First-principles data

According to r2SCAN, an O atom (bonded to 2 Ga and 1 Zn; 3.28 Å from the defect) at an O vacancy with one H 3.3 Å away (charge -1; as H on metal; the missing O was bonded to 2 Ga and 1 Zn; the metals nearest to the vacant site are In at 1.5 Å, Ga at 1.8 Å, Zn at 2.1 Å, In at 3.2 Å and Ga at 3.3 Å) in amorphous multicomponent oxide with In, Ga and Zn cations in a mole ratio of 1:2:1 (remark: not checked against measurements; a learned potential made the glass; metals trap two of the electrons, and in HSE06 such forms are almost never as stable as charge +1; without the cell's charged background, about 0.2 eV higher per unit of positive charge; with the core hole its sign may differ) has an initial-state ΔBE(O 1s) vs. the O mean in the defect-free film of 0.25 eV and an initial-state O 1s core-level binding energy shift relative to the same atom in the defect-free structure of -0.01 eV.
At the PBEsol level, Mn randomly substituted for Ru in Ru (P6_3/mmc, no. 194) (c = 12.0/100 per lattice site, FM starting guess) shows a typical spacing from one manganese atom to the closest other manganese atom of 2.58 Å, a typical separation of Mn from its nearest Ru neighbour of 2.55 Å and a typical spacing from one ruthenium atom to the closest other ruthenium atom of 2.59 Å.
At the r²SCAN molecular dynamics level, the recoil ejection of InBr from the surface of amorphous InGaZnO4 with 2 Br substituted for each O at 3.4 per nm², from the bare surface (InBr launched outward along the surface normal with 8.879 eV, all its atoms at one velocity, 3 In-O and 2 In-Br surface bonds, In 1.86 Å below the highest atom, 1.16 nm² cell at 0 K, single run, the outgoing fragment being the kicked atoms with any ligands still hanging on, minus any that broke away) (remark: a learned potential made the glass) shows a μ of the departing fragment within its integration spheres at 20.04 fs of 0.00 μ_B, a μ of the departing fragment within its integration spheres at 38.04 fs of 0.00 μ_B, a μ of the departing fragment within its integration spheres at 59.04 fs of 0.00 μ_B, a μ of the departing fragment within its integration spheres at 86.04 fs of 0.00 μ_B, a μ of the departing fragment within its integration spheres at 116.04 fs of 0.00 μ_B and a μ of the departing fragment within its integration spheres at 152.04 fs of 0.17 μ_B.
According to DD-r²SCAN, the C_Si-Ge_Si complex in beta-Si3N4 (P6_3/m, no. 176) (most stable geometry for each charge state) (remark: not checked against measurements) has a lowest eigenvalue of the elastic dipole tensor in charge state 0 (positive for lattice expansion) of -12.9 eV, a P_2 (q = 0), elastic dipole tensor eigenvalue with P_1 ≤ P_2 ≤ P_3 (positive for expansion) of -12.5 eV and a largest principal value of the elastic dipole tensor in charge state 0 (positive for lattice expansion) of -10.6 eV.
At the RPBE//r²SCAN+rVV10 level, the reaction F(g) → F(surface) on F-covered Rh(111) at a coverage of 24.1 F atoms/nm², starting from the clean surface (0.75 nm² supercell) (remark: r2SCAN+rVV10 missed its lab check; a rebuilt layer, which a real surface needn't reach; r2SCAN+rVV10's magnetism here may be an artefact) shows a mean energy change of the reaction on going from zero to this coverage of -2.84 eV.
According to r²SCAN-D4//ωB97X-D3(BJ), the gas-phase dissociation Mg(EtCp)(OH) → Mg(EtCp) + OH (remark: not checked against measurements) has a D_0 of 4.50 eV.
At the LAK on r²SCAN geometries level, a Ga atom (bonded to 4 O; to 5 O without the defect; 2.21 Å from the defect) at an O vacancy holding one H (charge +1; as H on metal; the missing O was bonded to 2 Ga and 2 Zn; nearest metals Ga at 2.2 Å, Zn at 2.4 Å, Ga at 2.4 Å, Zn at 2.6 Å and Ga at 3.5 Å) in amorphous Ga-Zn-O with Ga:Zn = 2:1 (remark: such values missed their lab check; a learned potential made the glass) shows a NQCC C_Q for Ga-71 of -17.4 MHz.
At the HSE06 level, Rh_Si in 3C-SiC (3C polytype, charge -1, spin 1, about Cs symmetry, nucleus: C with 3 Si at 1.84 to 1.87 Å and 1 Rh at 2.02 Å, 2.02 Å from the atom with the most spin, the lower in isotropic coupling's size of 2 such) (remark: the ground state is unsure) shows a ¹³C isotropic hyperfine parameter a_iso of 1.49 MHz, a ¹³C anisotropic hyperfine parameter b (A∥ = a + 2b) of 4.16 MHz, a Voronoi spin population of the atom of 0.111 electrons, a s-orbital spin population in the atom's PAW sphere of 0.002 electrons and a p contribution to the site's PAW-sphere spin magnetisation of 0.043 electrons.
At the r2SCAN level, an H atom (of a hydroxyl; nearest O at 0.976 and 2.17 Å; its O has Ga at 1.88 Å (which has 4 O), Ga at 1.94 Å (5 O)) at interstitial H (charge +1; as a hydroxyl; nearest metals Ga at 2.4 Å, Ga at 2.5 Å, Ga at 3.0 Å, Ga at 3.1 Å and Ga at 3.2 Å) in amorphous Ga2O3 (remark: such values missed their lab check, which had only other elements; a learned potential made the glass) shows a NQCC C_Q for ²H of 0.263 MHz and an EFG tensor asymmetry of 0.09.
According to ωB97M-V/SMD//B3LYP-D4 with no outer waters, the aqueous conversion of [HfCl3(H2O)4]⁺ (pentagonal bipyramidal, singlet) to [HfCl3(H2O)3]⁺ (octahedral, singlet) (balanced with H2O(l)) (remark: not checked against measurements) has a standard free energy change ΔG° at 25 °C of 7.6 kJ/mol.
At the DD-r²SCAN + one-dimensional multiphonon theory with HSE06 coupling level, Mg on Ga's site next to a vacancy of Ga in wurtzite GaN (P63mc) (net spin 3 μB at charge -1 and 2 μB at charge -2) (remark: the spin is unsure; the pair isn't bound at some charges; from an extrapolated curve; other routes probably dominate; such values missed their lab check badly, and real capture can be far faster) shows a σ_n (direct multiphonon, 300 K, q = -1) of 1.2e-23 cm².
According to ωB97M-V//ωB97X-D3(BJ), the gas-phase formation of SiCl2(NH2)2 and HCl from SiCl3NH2 and NH3 by protonolysis has an Eckart tunnelling factor κ at 100 °C for the highest TS of 1, an Eckart tunnelling factor κ at 200 °C for the highest TS of 1, an Eckart tunnelling factor κ at 300 °C for the highest TS of 1 and an Eckart tunnelling factor κ at 400 °C for the highest TS of 1.
According to PBEsol, the solute Bi on the (110) surface of Mo (Im-3m) (unreconstructed, with the step along [1-11], on the vicinal (5 4 -1) surface with terraces 11.5 Å wide, one Bi per 8.1 Å of step, relative to Bi in place of a top-layer Mo atom in the terrace's middle) (remark: not checked against measurements; the guest largely left this site as it relaxed) has an E_site (solute replacing top-layer Mo at the step foot) of 1.40 eV.
At the RPBE on r²SCAN geometries level, Si_Rh in RhAl intermetallic (Pm-3m, no. 221) (remark: not checked against measurements) shows a solution energy of Si relative to bulk Si and bulk Rh of 3.39 eV.
According to r²SCAN+rVV10 with PBEsol's Born charges and ε∞, Sr5Zr4O13 (strontium zirconium oxide) (Cmc2_1, no. 36) (remark: not checked against measurements) has a static ε_r (at 0 K) of 29.1.
At the r²SCAN ΔSCF level, the Cd_In-H_i complex in zinc-blende InP (charge 0, atom: Cd with 1 H at 2.14 Å and 3 P at 2.48 Å, part of the defect) (remark: such values missed their lab check, which had only other elements; one k-point can split like atoms by about 0.3 eV) shows a Cd 3d core-level binding energy shift relative to substitutional Cd on the In site in charge state -1 of 0.86 eV, a Cd 3d initial-state CLS vs. Cd_In (q = -1) of 0.81 eV and a final-state component of the Cd 3d CLS (vs. Cd_In with q = -1) of 0.05 eV.
At the r2SCAN level, an added Ag atom in hydrogenated amorphous silicon carbide with 42% H (SiC:H) (q = +1, mean over supercells) (remark: not checked against measurements; the glass is a bond-switching model) shows a barrier to diffuse 10 Å from its lowest-energy site of 0.80 eV.
At the r²SCAN+rVV10 level, the reaction Si-OH + H2S → Si-SH + H2O of one molecule with one Si-OH bond in amorphous SiO2 (OH/Si = 1/6, modeled as Si36O75H6) (attack at Si with 4 O nearest neighbors, breaking a typical 1.61 Å bond to O, which has 1 H and 1 Si as neighbors and a bond angle of 120°) (remark: the glass is a bond-switching model) shows a ΔZPE of the pre-reaction complex (vs. free molecule + bare glass) of 0.07 eV, a ZPE correction to the TS energy (relative to the gas-phase molecule and the empty glass) of 0.01 eV and a change in zero-point energy on reaction, from the free gas and the empty glass to the reacted glass and the free by-product of 0.05 eV.
At the r²SCAN+rVV10 level, the reaction Ge-S + H2S → Ge-SH + H-S of one molecule with one Ge-S bond in amorphous GeS2 network (in the reactant complex for cleavage of one typical Ge–S bond (length 2.26 Å, Ge–S–Ge angle 82°, Ge center bound to 4 S, departing S to 2 Ge)) (remark: a learned potential made the glass) shows a partial charge of the attacked germanium from Bader analysis of 1.38 e, a partial charge (Bader) on the leaving S of -0.72 e, an atoms-in-molecules (AIM) net charge of the molecule's sulfur of 0.00 e and a q_Bader(transferred H) of 0.01 e.
At the r²SCAN+rVV10 level, the reaction Si(SiH3)4(g) + H* → Si(SiH3)3* + SiH4(g) (exchange with a surface group; the two bonds swap partners) at a surface Si atom on H-covered Si(001)-2×1 (2.36 nm² cell) shows a ZPVE correction to ΔE‡ referenced to the adsorbed reactants of -0.03 eV, a vibrational zero-point contribution to the saddle-point energy relative to the reactants at infinite separation of -0.02 eV, a vibrational zero-point contribution to the adsorption energy ΔE_ads in the pre-reaction complex of 0.01 eV and a reaction zero-point energy change ΔZPE (infinitely separated reactants to infinitely separated products) of -0.03 eV.
At the LAK on r²SCAN geometries level, an O atom (bonded to 2 Ga and 1 Zn at 1.81 to 1.97 Å) in amorphous Ga-Zn-O with Ga:Zn = 1:1 (pristine structure from quench run 3) (remark: such values missed their lab check; a learned potential made the glass) shows a ¹⁷O NMR quadrupolar coupling parameter C_Q of 5.02 MHz.
At the HSE06 level, the Ta_Zr-Vac_Zr complex in m-ZrO2 (most stable geometry for each charge state) (remark: not checked against measurements) shows a relaxation volume in charge state -3 with the Fermi level at the valence band maximum of 2.1 Å³, a relaxation volume at charge -3, Fermi level at the bottom of the conduction band of 3.8 Å³, a strain derivative of the defect formation energy, dE_f/dε, for biaxial tension in the (001) plane, q = -3, E_F at the VBM of -184 meV/% and a formation energy change per unit tensile strain under [100] uniaxial stress, q = -3, E_F at the valence band maximum of -128 meV/%.
At the HSE06 level, Sn on As's site in zinc-blende GaAs (F-43m) (charge 0, spin 1/2, about C1 symmetry, nucleus: As with 4 Ga at 2.45 to 2.47 Å, 4.05 Å from the atom with the most spin) (remark: probably depends on the cell's size; sensitive to the k-mesh; the isotropic part lacks core polarization; in a test radical the isotropic part was over 25% off the all-electron value) shows a ⁷⁵As principal hyperfine coupling constant of smallest magnitude of -5.43 MHz, a ⁷⁵As hyperfine principal component A_2 (ordered by magnitude) of -7.87 MHz and a ⁷⁵As hyperfine principal component A_zz (largest in magnitude) of 58.6 MHz.
According to PBEsol, Sc-doped monoclinic HfO2 (P21/c) with Sc on 6.25% of cation sites and charge-compensating vacancies on 1.56% of O sites (Hf30Sc2O63 SQS supercell, one configuration, matched to the polar phase's (111) plane at -2% biaxial strain, own lowest-energy orientation) (remark: not checked against measurements; the monoclinic phase is strongly distorted) has a ΔE relative to the polar Pca2_1 film of -1.9 meV per formula unit.
At the r2SCAN level, BP (F-43m) with Ge replacing 1.56% of the B atoms (6.7×10²⁰ cm⁻³) (neutral dopants on a regular lattice, r2SCAN cell of the dopant-free crystal) (remark: the same calculation in HSE06 missed its lab check) shows a relative SOC correction to m_opt for the undoped host with rigid bands at the same electron concentration n of 0.0 %.
At the rev-vdW-DF2 level, the reaction AlCl3* → AlCl2* + Cl* on Al-terminated Al3Ta(110) precovered with 17.2 Al per nm² (1.4 nm² cell) (remark: the saddle has no imaginary mode on a rigid slab) shows an Al-Cl separation at the saddle point for the dissociating bond of 4.30 Å, a net Bader charge of the adsorbate at the transition state of -1.35 e and a ZPE difference between transition state and initial state of -0.01 eV.
According to RPBE on rescaled r²SCAN geometries, an unsupported Ø 1.14 nm nanowire with [110] axial orientation, made of PtAl2 intermetallic (Fm-3m, no. 225) (25 atoms per unit cell, composition Al16Pt9, T = 300 K, transport along the wire axis) (remark: not checked against measurements) has a ballistic quantum conductance at ΔE_F = -0.2 eV of 7.36 G₀, a ballistic quantum conductance at ΔE_F = -0.1 eV of 8.72 G₀, a ballistic quantum conductance at ΔE_F = +0.1 eV of 6.58 G₀ and a ballistic quantum conductance at ΔE_F = +0.2 eV of 6.70 G₀.
According to r2SCAN, a Zn atom (bonded to 5 O; 3.77 Å from the defect) at interstitial H (charge -1; as H on metal; nearest metals Zn at 1.6 Å, Zn at 1.7 Å, Zn at 2.0 Å, Zn at 2.7 Å and Zn at 3.4 Å) in amorphous Ga-Zn-O with Ga:Zn = 1:2 (remark: such values missed their lab check; a learned potential made the glass; usually not the lowest form at this charge) has a ⁶⁷Zn NQCC (C_Q) of 7.5 MHz and an EFG tensor asymmetry of 0.59.
At the r2SCAN level, polar orthorhombic ZrO2 (space group 29) with cation-site Sr at 6.25% and compensating O vacancies on 3.12% of the O sublattice (Zr30Sr2O62 SQS supercell, one configuration, matched to the polar phase's (111) plane at 0% biaxial strain, own lowest-energy orientation) (remark: not checked against measurements) shows a ΔE relative to the polar Pca2_1 film of 0.0 meV per formula unit.
According to r²SCAN + SOC + Boltzmann transport, MoCo2B4 (molybdenum cobalt boride) (Immm, no. 71) (remark: the same calculation in r2SCAN missed its lab check) has a ρ_ph along the a axis at 373 K of 14.9 μΩ·cm, an electron-phonon resistivity at 373 K along [010] of 12.4 μΩ·cm, a phonon-limited electrical resistivity along c at 373 K of 20.7 μΩ·cm and a ρ_ph,avg at 373 K (average over directions) of 15.3 μΩ·cm.
At the PBEsol on HSE06 geometries level, Mg on Al's site next to N on O's site in alpha-Al2O3 (R-3c) (charge 0, spin 1, about C1 symmetry, nucleus: Mg with 5 O at 1.90 to 2.13 Å and 1 N at 2.30 Å, part of the defect, 2.3 Å from the atom with the most spin) shows a C_Q(²⁵Mg) of 6.94 MHz and a Voronoi spin population of the atom of 0.018 electrons.
According to r2SCAN, Os_Si in Ni2Si (nickel silicide) (Pnma, no. 62) (rich limits from the elemental reference phases or the onset of spontaneous vacancy formation, neglecting secondary compound phases) (remark: not checked against measurements) has a heat of solution of bulk osmium at the Ni-rich limit of 1.98 eV and a heat of solution of bulk osmium at the Si-rich limit of 3.56 eV.